Within GW (G0W0 from HSE06), tetragonal InAlP2 (space group P-4m2, tetragonal) (+3% equibiaxial strain in (100), other strain components zero) is found to have a theoretical smallest direct gap of 2.105 eV. Experimentally, Al0.5In0.5P (alloy, F-43m) has a smallest direct gap of 2.61 eV (film, 6e+17 carriers per cm³, p-type cladding layer in laser structure, photoreflectance).